Computed values

Crystal, Case, Method, Remark, Reaction energy for dissociation of the molecule into two hydroxyls [eV]
"extra H₂O molecule, whole or dissociated into two OH groups, in amorphous Ga-Zn oxide (Ga:Zn = 1:1)", "at a site beside a void where it rests at charge 0 as two hydroxyls, with O bonded to Zn at 2.01 Å, Zn at 2.04 Å, Zn at 2.07 Å, and O bonded to Zn at 1.95 Å, Zn at 1.97 Å, Zn at 2.15 Å", HSE06 (relaxed in HSE06), "a learned potential made the glass; not checked against measurements, and a related check on crystals missed; one site in one model; includes a lasting rearrangement of the glass", -0.85
"extra H₂O molecule, whole or dissociated into two OH groups, in amorphous Ga-Zn oxide (Ga:Zn = 1:2)", "at a site beside a void where it rests at charge 0 as two hydroxyls, with O bonded to Ga at 1.98 Å, Zn at 2.06 Å, Zn at 2.11 Å, and O bonded to Zn at 2.03 Å, Zn at 2.08 Å, Zn at 2.09 Å", HSE06 hybrid DFT, "a learned potential made the glass; not checked against measurements, and a related check on crystals missed; one site in one model", -0.51